Computed values

We ran r²SCAN+U on RbEuF3 (space group R-3c, #167) and found that its site-averaged Eu spin moment (incl. induced contributions) is 6.99 μ_B.
We ran r²SCAN+U+rVV10 shifted to the HSE06 gap on Mn2PtBr8 (space group C2/m, #12) and found that its refractive index at 589 nm for light polarized at 27° to a is 2.54, its index of refraction along b at a wavelength of 589 nm is 2.77 and its index of refraction at 589 nm for light polarized 29° from the c-axis is 3.15.
We ran HSE06 on C11H17NO3S (space group P-1, #2) and found that its calculated band gap is 5.10 eV.
When PuTaN3 (space group Pnma, #62) is calculated with r2SCAN, the electron effective mass for density of states calculations is 1.5 m_0, the effective density of states in the conduction band at 300 K is 4.7e+19 per cm³, the gap to the next-higher conduction band in the same spin channel is 0.03 eV, the hole effective mass is 0.53 m_0, the density-of-states mass m_d* for holes is 0.47 m_0 and the VB effective density of states at 300 K is 8.2e+18 per cm³.
When barium bismuth niobate (space group I4/mmm, #139) is calculated with r2SCAN, the number of 5p electrons per barium atom in filled states is 5.9, the band center ε_5p − E_VBM of occupied Ba states is -10.07 eV, the number of 6s electrons per bismuth atom in filled states is 1.8, the band center ε_6s − E_VBM of occupied Bi states is -9.00 eV, the number of 6p electrons per bismuth atom in filled states is 1.3 and the band center ε_6p − E_VBM of occupied Bi states is -3.89 eV.
When Zr2PtZn16 (space group R3m) is calculated with r2SCAN, the number of 4d electrons per zirconium atom in filled states is 3.8, the occupied Zr 4d band center relative to the Fermi level is -1.89 eV, the number of 5d electrons per platinum atom in filled states is 9.3, the occupied Pt 5d band center relative to the Fermi level is -3.51 eV, the number of 3d electrons per zinc atom in filled states is 10 and the occupied Zn 3d band center relative to the Fermi level is -7.86 eV.
We ran r²SCAN+U on Be2FeF6 (space group C2/c) and found that its electron effective mass for density of states calculations is 21 m_0, its effective density of states in the conduction band at 300 K is 2.5e+21 per cm³, its gap to the next-higher conduction band in the same spin channel is 0.00 eV, its energy separation to the opposite-spin conduction band minimum is 0.73 eV, its hole effective mass is 40 m_0 and its density-of-states mass m_d* for holes is 17 m_0.
When NaAg2(HF2)F2 (space group Fmm2, #42) is calculated with r²SCAN with spin–orbit coupling, the valence-band spin splitting is 0.00 meV and the CB spin splitting is 0.00 meV.
We ran r2SCAN on HfZrCu3 (space group Cmcm) and found that its number of 5d electrons per hafnium atom in filled states is 3.2, its occupied Hf 5d band center relative to the Fermi level is -2.19 eV, its number of 4d electrons per zirconium atom in filled states is 3.3, its occupied Zr 4d band center relative to the Fermi level is -2.17 eV, its number of 3d electrons per copper atom in filled states is 9.7 and its occupied Cu 3d band center relative to the Fermi level is -3.48 eV.
When Bi2ZnO5 (space group Pbca) is calculated with r²SCAN shifted to the HSE06 gap, the refractive index n along [100] at λ = 589 nm is 2.76, the index of refraction along b at a wavelength of 589 nm is 2.80 and the refractive index n_c at 589 nm is 2.64.
We ran r2SCAN on Ba2CuO2F2 (space group I4/mmm, #139) and found that its electron effective mass in the ab plane is 0.65 m_0.
When Ca4NTe2 (space group I4/mmm, #139) is calculated with r²SCAN+rVV10, the mean Bader basin volume V_Bader of Ca is 14.6 Å3, the mean Bader basin volume V_Bader of N is 18.8 Å3 and the mean Bader basin volume V_Bader of Te is 50.9 Å3.
When Zr6PdIn (space group Pm-3, #200) is calculated with r2SCAN, the Zr magnetic moment is 0.03 μ_B.
We ran r2SCAN on HfTi3N4 (space group Cmmm, #65) and found that its volume-specific absorption cross-section σ_abs/V of a small sphere in H₂O (400–700 nm) is 49 μm²/μm³ and its volume-specific absorption cross-section σ_abs/V of a small sphere in H₂O (700–1350 nm) is 1.6 μm²/μm³.
We ran r²SCAN+rVV10 on CaCdSnCl6 (space group P-31c, #163) and found that its band center ε_3p − E_VBM of occupied Cl states is -2.41 eV.
We ran r2SCAN on Pd5Se (space group C2/m) and found that its compression modulus is 157 GPa.
We ran r2SCAN on AuZn2Sn4 (space group R-3m, #166) and found that its imaginary part of the interband dielectric function at 0.5 eV is 167, its imaginary part of the interband dielectric function at 0.75 eV is 146, its imaginary part of the interband dielectric function at 1 eV is 98, its imaginary part of the interband dielectric function at 1.25 eV is 50, its imaginary part of the interband dielectric function at 1.5 eV is 37 and its imaginary part of the interband dielectric function at 2 eV is 22.
We ran r2SCAN on Ca2NiIn8 (space group P4/mmm, #123) (remark: metallic, and in good metals electrons carry most of the heat) and found that its K/μ is 1.88, its P-wave velocity V_P is 3.62 km s⁻¹, its v_t is 2.02 km s⁻¹, its v_m is 2.25 km s⁻¹, its Debye temperature T_D is 233 K and its minimum lattice thermal conductivity κ_min is 0.52 W/m-K.
We ran r2SCAN on ScZnGaGe (space group Pmmm, #47) and found that its volume-specific absorption cross-section σ_abs/V of a small sphere in H₂O (400–700 nm) is 12 μm²/μm³ and its volume-specific absorption cross-section σ_abs/V of a small sphere in H₂O (700–1350 nm) is 3.9 μm²/μm³.
When Tm2Au2In (space group P4/mbm, #127) is calculated with r2SCAN, the Fermi-level density of states is 0.50 per eV per atom.
We ran r2SCAN on Y3Rh9GeB2 (space group P-3m1, #164) and found that its Rh–B nearest-neighbor distance is 2.06 Å, its Rh–Ge nearest-neighbor distance is 2.32 Å and its Y–Rh nearest-neighbor distance is 2.99 Å.
When PdAu5Zn4 (space group P4/mmm) is calculated with r2SCAN, the imaginary part of the interband dielectric function at 3 eV is 7.5 and the imaginary part of the interband dielectric function at 5 eV is 4.4.
We ran r2SCAN on AgBiO(AsO4) (space group C2/c) and found that its mean Bader basin volume V_Bader of Ag is 20.0 Å3, its mean Bader basin volume V_Bader of Bi is 15.3 Å3, its mean Bader basin volume V_Bader of As is 8.1 Å3 and its mean Bader basin volume V_Bader of O is 15.3 Å3.
We ran r²SCAN+rVV10 on TlCu2AsCl6 (space group R-3, #148) and found that its heat of formation is -0.78 eV atom⁻¹.